Computed values

Calculations on polar orthorhombic (Pca21) HfO2 with Mg on 3.12% of the cation sites and compensating vacancies on 1.56% of the O sites ((001) film at -3% biaxial strain, one quasi-random Hf31MgO63 cell) with PBEsol (remark: not checked against measurements) yield a lattice parameter a of 5.064 angstrom, a b of 4.865 angstrom and a lattice parameter c of 5.159 angstrom.
Calculations on monoclinic (P21/c) HfO2 with uncompensated vacancies on 3.12% of the O sites (clamped to the polar phase's (001) plane at -2% biaxial strain, in its own lowest orientation, Hf32O62 cell) with PBEsol (remark: not checked against measurements) yield a min(a_pc, b_pc, c_pc) of 4.914 angstrom, a pseudocubic lattice parameter b_pc, with a_pc ≤ b_pc ≤ c_pc of 5.123 angstrom and a maximum pseudocubic lattice parameter of 5.332 angstrom.
Calculations on gaseous Si(vinyl)F (name: fluoro(vinyl)silicon) with ωB97M-V//ωB97X-D3(BJ) yield a weight of Si-centered 3p orbitals in the vertical-ionization hole orbital of 37 %, a weight of Si-centered 3s orbitals in the vertical-ionization hole orbital of 28 %, a weight of C-centered 2p orbitals in the vertical-ionization hole orbital of 16 %, a weight of F-centered 2p orbitals in the vertical-ionization hole orbital of 7 %, a weight of H-centered 1s orbitals in the vertical-ionization hole orbital of 5 % and a r_rms (ionized orbital, vertical ionization) of 1.7 angstrom.
With RPBE//rev-vdW-DF2, we obtain for surface-bound SiFI on silicon-terminated tetragonal MoSi₂(112) (remark: the same calculation in rev-vdW-DF2 missed its lab check; some starts fell apart, so it may be short-lived) a reaction energy of formation from gaseous HF, SiH₄, HI and H₂ of -1.84 eV.
Calculations on the reaction O(surface) + Br2(g) → 2 Br(surface) + 1/2 O2(g) on initially clean m-ZrO₂(1̄11) after O → 2 Br exchange at 6.8 O sites per nm² (1.33 nm² cell) with HSE06//r2SCAN+rVV10 (remark: not checked against measurements; a rebuilt layer, which a real surface needn't reach) yield a cumulative average reaction energy up to this coverage, starting from zero of 1.05 eV.
With HSE06 (partly with r2SCAN force constants) + T-matrix and Boltzmann transport, we obtain for As on B's site in BN (F-43m) (neutral, 1e20 defects/cm³) (remark: the same calculation in r2SCAN missed its lab check; from a small supercell, whose images affect the defect strongly) a ⟨τ_ph-def⁻¹⟩ at 3 THz (mass difference only) of 0.71 ns⁻¹, a ⟨τ_ph-def⁻¹⟩ at 4 THz (mass difference only) of 2.9 ns⁻¹, a ⟨τ_ph-def⁻¹⟩ at 6 THz (mass difference only) of 36 ns⁻¹, a ⟨τ_ph-def⁻¹⟩ at 8 THz (mass difference only) of 460 ns⁻¹, a ⟨τ_ph-def⁻¹⟩ at 12 THz (mass difference only) of 110 ns⁻¹ and a ⟨τ_ph-def⁻¹⟩ at 16 THz (mass difference only) of 65 ns⁻¹.
With ωB97M-V//ωB97X-D3(BJ), we obtain for the gas-phase dissociation Ag(MeCp) → Ag + MeCp (remark: not checked against measurements) a bond dissociation energy at 0 K of 1.43 eV.
With r2SCAN + T-matrix and Boltzmann transport, we obtain for the point defect Ca_In in c-In₂O₃ (C2-symmetric In site, charge -1, no free-carrier scattering, 1e20 defects/cm³) (remark: this method missed its lab check on dopants that give free carriers; the defect's scattering is probably a little low) a k_L (T = 300 K, boundary scattering length 20 nm) of 3.66 W m-1 K-1, a k_L (T = 300 K, boundary scattering length 100 nm) of 6.13 W m-1 K-1 and a k_L (T = 300 K, boundary scattering length 1000 nm) of 10.3 W m-1 K-1.
Calculations on an O atom (bonded to 1 In, 1 Ga and 1 Zn; 2.60 Å from the defect) at interstitial H (charge -1; as a hydroxyl; nearest metals Ga at 2.5 Å, Zn at 2.6 Å, Ga at 2.6 Å, In at 2.8 Å and Ga at 3.0 Å) in melt-quenched amorphous InGaZnO₄ (quench rate 270 K/ps) with HSE06 on r2SCAN geometries (remark: such values missed their lab check; a learned potential made the glass; metals trap two of the electrons, and in HSE06 such forms are almost never as stable as charge +1; includes a lasting rearrangement of the glass) yield a C_Q(¹⁷O) of 5.18 MHz.
Calculations on MoCl5 adsorbed on a full inhibitor layer of trimethoxy(propyl)silane (bound by Si(nPr)(OMe)3 → SiC5H13O2* + CH2O* + ½ H2; 2.0 per nm²) on bare Mo(110) (1.54 nm² cell, gas at 10 Pa) with transition-state theory on rev-vdW-DF2//r2SCAN+rVV10 (remark: not checked against measurements; the adsorbed precursor is ionized, so this holds only at about one per cell; with estimated vibrations) yield a log₁₀ of the equilibrium fractional surface coverage of the undissociated molecule at 400 °C, reactions excluded of -0.7.
Calculations on the reaction N-H* + HfCl4 → N-HfCl3* + HCl at a full inhibitor layer of pivalic acid (bound by tBuCOOH + NH2* → C5H9O2* + NH3; 3.4 per nm²) on amorphous Si₃N₄ film surface with NH₂ and NH site densities of 4.3 and 4.3 nm⁻², respectively (1.16 nm² cell, gas at 10 Pa) with transition-state theory on ωB97M-V//r2SCAN+rVV10 (remark: not checked against measurements; from a constrained structure, not a true saddle; its edge-sharing tetrahedra may be unusually reactive; one patch of a glass that a learned potential made; the final products' energy is unknown; the slab has a lower form; with estimated vibrations) yield a log10 of net reaction events per site per second at 150 °C, disregarding competing reactions of -34.8, a log10 of net reaction events per site per second at 250 °C, disregarding competing reactions of -28.5 and a log10 of net reaction events per site per second at 350 °C, disregarding competing reactions of -24.2.
Calculations on the reaction Ru(chd)(CO)3 → Ru(chd)(CO)2* + CO* (Ru(chd)(CO)3 = tricarbonyl(1,3-cyclohexadiene)ruthenium) at a full inhibitor layer of pyridine (bound by pyridine → C5H4N* + ½ H2; 4.5 per nm²), less one molecule per cell, on bare TiN(100) slab (1.78 nm² cell, gas at 10 Pa) with transition-state theory on r2SCAN+rVV10 (remark: not checked against measurements; with estimated vibrations) yield an Arrhenius E_a of the reaction from the adsorbed state at 250 °C of 1.55 eV, a log10 of the first-order pre-exponential factor for reaction of the adsorbed species in s⁻¹ at 250 °C of 11.3, a base-10 logarithm of the unimolecular rate constant from the adsorbed state in s⁻¹ at 250 °C of -3.6, a lg(k_rev/s⁻¹), T = 250 °C of 3.7 and a lg(r_f / s⁻¹) per site, reverse reaction excluded, T = 250 °C of -13.1.
With PBEsol, we obtain for a 3-atom Rh cluster on bare tetragonal W2N(001), of the β-Mo2N type (lowest form found, including any reaction with the surface) (remark: the same calculation in r2SCAN+rVV10 missed its lab check; it reacts with the surface, and a lower structure may well be missing; the surface is metastable, as it has a lower form) an energy gain per atom on clustering of isolated adatoms (positive if clustering is favourable) of 0.08 eV, an E_f/atom, referenced to the bulk metal of -0.20 eV and a mean adsorption energy per atom relative to free atoms (positive = exothermic) of 6.87 eV.
Calculations on rutile TiO2 with 2 Al for Ti and 1 O vacancy in 16 formula units (lowest arrangement found, (101) film at -2% biaxial strain, space group P1, the ideal rutile cell's axes) with PBEsol on r2SCAN+rVV10 geometries (remark: this method missed its lab check; the rutile cell can't hold a distortion that may lower it; for one orientation of the dopants) yield an ε_∞,aa of 6.36, an electronic dielectric constant ε_∞ along b of 6.30 and an ε_∞ along c of 7.65.
With optB88-vdW//rev-vdW-DF2, we obtain for CH₃O* → HCHO* + H* on Co/Si-terminated CoSi₂(110) (remark: not checked against measurements) a reaction energy for separately adsorbed reactants and products of 0.28 eV.
Calculations on HfV₂H₄ (No. 88) (r2SCAN structure) with r2SCAN+SOC yield a Sharvin conductance per unit area through the (001) plane of 0.405 ×10¹⁵ S/m², a Sharvin conductance per unit area through the (100) plane of 0.536 ×10¹⁵ S/m², a Sharvin conductance per unit area through the (110) plane of 0.529 ×10¹⁵ S/m², a Sharvin conductance per unit area through the (101) plane of 0.531 ×10¹⁵ S/m² and a Sharvin conductance per unit area through the (111) plane of 0.533 ×10¹⁵ S/m².
With r2SCAN+rVV10, we obtain for a surface Ru atom (bonded to H and 9 Ru; level with the adsorbate-free surface's top heavy atom; one of 2 alike) beside reacted B2H6 (split into B2H5 (on Ru) and H (on Ru)) on clean Ru(0001) surface (coverage 0.99 per nm²) (remark: other products may be lower) a length of the Ru–H bond of 1.90 angstrom, a min. Ru-Ru bond distance of 2.57 angstrom and a max. Ru-Ru bond distance of 2.80 angstrom.
With r²SCAN, we obtain for a Zn atom (neighbours O at 1.90, 2.00, 2.01, 2.10 and 2.49 Å; nearest metal Zn at 2.77 Å; 4.0 Å from the defect) at an O vacancy (charge +1; the missing O was bonded to 2 Ga and 1 Zn; nearest metals Ga at 1.6 Å, Zn at 1.8 Å, Ga at 2.0 Å, Ga at 3.3 Å and Ga at 3.4 Å) in amorphous 1:1:4 indium-gallium-zinc oxide (remark: a learned potential made the glass; it may ionize in a larger cell; this form is never the stable one in HSE06) an integrated s spin density within the atom's PAW sphere of 0.005 electrons, a p-projected spin density integrated over the atomic PAW sphere of 0.003 electrons and a d spin density integrated over the atom's PAW sphere of 0.000 electrons.
Calculations on the removal of one surface atom as AlBr3(g) on Br-adsorbed NiAl(110) (θ = 17.3 Br/nm², initially adsorbate-free surface) (0.92 nm² cell) with RPBE//r2SCAN+rVV10 (remark: not checked against measurements; a rebuilt layer, which a real surface needn't reach; an upper bound) yield an energy required for removal at the least strongly held site found, any ligands being taken from the surface of -2.14 eV.
With B3LYP-D4/C-PCM, we obtain for aqueous-phase acidic hydrolysis of the silicon–nitrogen bond by H₃O⁺ in silicon nitride modeled as the Si(OH)₃-NHSi(OH)₃ cluster (3 further explicit waters, etchant at 1 mol/L, associative path) (remark: this method missed its lab check; ωB97M-V's Si-N barriers are far below those from measured etch rates) a G(top) − G(bottom) at 25 °C for the two points that set the ωB97M-V barrier of 42.7 kJ mol⁻¹.
With HSE06+rVV10 on r2SCAN+rVV10 geometries, we obtain for W adatom on free-standing 1H-phase MoS₂ monolayer under 4% biaxial tension with a top-face and a bottom-face S vacancy placed as close as possible (remark: not checked against measurements; assumes that the spin changes freely) a through-sheet diffusion barrier from where the atom lands of 1.67 eV.
Calculations on rutile TiO2 with 1 La for Ti and 1 V for Ti in 8 formula units (lowest arrangement found, stress-free, space group P1, the ideal rutile cell's axes a ≤ b) with PBEsol (remark: not checked against measurements; the rutile cell is partly reconstructed) yield a lattice parameter a of 4.874 angstrom, a lattice constant b of 4.897 angstrom, a c of 3.074 angstrom, a V/Z of 36.21 Å^3 and a maximum deviation of the cell angles from 90° of 9.2 deg.
With LAK on r2SCAN geometries, we obtain for an O atom (neighbours Ga at 1.91 Å (which has 4 O), In at 2.18 Å (5 O), In at 2.27 Å (6 O), In at 2.42 Å (4 O); 3.4 Å from the defect) at an O vacancy (charge +1; the missing O was bonded to 1 In and 2 Ga; nearest metals In at 2.1 Å, Ga at 2.3 Å, Ga at 2.4 Å, In at 3.1 Å and Ga at 3.5 Å) in amorphous ternary oxide containing indium and gallium in a mole ratio of 1 to 2 (remark: a learned potential made the glass; this form is never the stable one in HSE06) an integrated s spin density within the atom's PAW sphere of 0.007 electrons and a p-projected spin density integrated over the atomic PAW sphere of 0.053 electrons.
With r2SCAN+rVV10, we obtain for the reaction 2 N (adatoms) → N2(g) (desorption of a group V dimer) at two adatoms in neighbouring hollows (bare N and bare N) on clean GaN(0001) with N adatoms (not counting the cost of moving one adatom there from the 2×2 pattern, 1.05 nm² cell) (remark: not checked against measurements) a reaction energy ΔE_r to the isolated products of 0.15 eV.
Calculations on a single interstitial Cu atom in a-Si₄O₅N₂ (Fermi level at mid-gap) with r²SCAN (remark: not checked against measurements; a learned potential made the glass) yield a q of the most stable charge state of 1 e.
With ωB97M-V//ωB97X-D3(BJ), we obtain for the gas-phase dissociative electron attachment e⁻ + HfPhCl3 → HfPhCl2 + Cl⁻ (remark: not checked against measurements) a thermodynamic threshold energy at 0 K of 1.81 eV.
With PBEsol, we obtain for boron interstitial at an edge dislocation with Burgers vector b = 1/2⟨111⟩ in W (No. 229) (Burgers vector 1/2⟨111⟩, line along ⟨112⟩, glide plane (110), one defect per 7.7 Å of line) a nearest-neighbor distance of B in the bulk of 1.98 angstrom and a Löwdin atomic charge on B (bulk) of -0.84 e.
With r²SCAN, we obtain for the Si_Hf-S_O associate in m-HfO₂ (charge 0, at a 4-fold site of O, C1 symmetry, local vibrational mode: the only one, mainly a stretch of O-Si) (remark: may lie within the host's longitudinal optical band) a modal KE fraction (O neighbour, 1.67 Å from defect Si) of 0.63 and a fractional contribution of the defect's silicon atom to the kinetic energy of the mode of 0.21.
With HISS, we obtain for dangling bond on a silicon atom with two Si and one O nearest neighbors, in the vicinity of the HfO₂/Si(001) interface (0.4 Å into the Si from interface 1, the upper (001) face of Si against HfO2, total charge 0, reaction: Si• + H2O → Si-OH + H) (remark: one path at one site in one model; the released atom ends up bonded, not free; an end point may not be fully relaxed; more than one step, with one saddle converged; not checked against measurements) a transition-state energy relative to the isolated neutral dangling bond and gas-phase H₂O of 0.48 eV.
With PBEsol, we obtain for random substitution of nitrogen by boron in HfN (No. 225) (12.0 per 100 lattice sites, or 24% of the N sites) a N(E_F) of 0.25 states/(eV atom).
With LC-ωPBE-D3(BJ)/SMD//B3LYP-D4, we obtain for the aqueous cleavage of the Si-O bond of SiH-O at a corner of the cage Si4O6, whose other corners bear H (a cluster model of hydrogen silsesquioxane) by HF with H3O⁺ (3 further explicit waters, etchant at 1 mol/L, its parts already together, associative path) (remark: this method missed its lab check; the change with temperature is unreliable) a log₁₀(k_TST/s⁻¹) per bond (80 °C, [preassociated etchant] = 1 M) of 4.4.
With HSE06 + transition-state theory with a kT/h prefactor, we obtain for a near-interfacial dangling bond on a C atom that replaces a top-layer Si and bonds to three other C atoms in SiO₂-covered polar-face 4H-SiC (model 4) (0.9 Å into the 4H-SiC from interface 1, the Si face, (0001), of 4H-SiC against SiO2, total charge 0, reaction: C-H → bare C + H in a nearby bond) (remark: one path at one site in one model; the products have a lower arrangement; this method missed its lab check) a log10(k_rev/s⁻¹) with zero-point energy correction at 125 °C of 0.5 and a log10(k_rev/s⁻¹) with zero-point energy correction at 400 °C of 5.8.